First-principles data

At the TASK level, C on O's site near the interface of amorphous Al2O3 on amorphous InGa3Zn2O8 (1.8 Å into the amorphous InGa3Zn2O8 from interface 1) (remark: one site in one model; a metastable level in HSE06; the glass itself may hold the carrier; includes a wider rearrangement of the stack; an unsure charge correction; the same calculation in HSE06 missed its lab check) shows a thermodynamic charge-state transition energy (+4/+2) measured from the valence band top of amorphous InGa3Zn2O8 of 2.04 eV.

At the r²SCAN level, near-interfacial V_O defect with one S atom added, a-HfO2 on a-InGa3Zn2O8 (0.2 Å deep in a-HfO2, measured from interface 1) (remark: one site in one model; one charge is only metastable; the glass itself may hold the carrier; the defect moves or rebonds away from this site; includes a wider rearrangement of the stack; the same calculation in HSE06 missed its lab check) shows a thermodynamic charge-state transition energy (+4/0) measured from the valence band top of amorphous InGa3Zn2O8 of 1.85 eV.